Q: What does DFT-r2SCAN give for the (011) surface of Ag1 Ba1 Ho1 Te3 (Cmcm)?
A: The surface energy is 0.37 J/m².

Task: estimate the DFT-r2SCAN result for the (001) surface of lanthanum vanadate (I41/a).
Answer: surface energy 0.73 J/m²

Q: What does DFT-PBEsol give for the (100) surface of antiperovskite La3AlN (Pm-3m)?
A: The surface energy is 0.91 J/m².

Task: estimate the DFT-r2SCAN result for the (10-17) surface of KInO2 (R-3m).
Answer: surface energy 0.71 J/m²

Q: What does r2SCAN+rVV10 give for the (001) surface of Ag2 S1 Te2 (C2/m)?
A: The surface energy is 0.35 J/m².

Task: estimate the r2SCAN+rVV10 result for the (061) surface of Ag1 Cu2 Y2 (Cmmm).
Answer: surface energy 1.36 J/m²

Task: estimate the r2SCAN+rVV10 result for the (110) surface of lithium gallium sulfide (Pna21) (remark: may be polar).
Answer: surface energy 0.73 J/m²

Task: estimate the r2SCAN+rVV10 result for the (100) surface of La1 Sc1 Se3 (Pnma).
Answer: surface energy 0.59 J/m²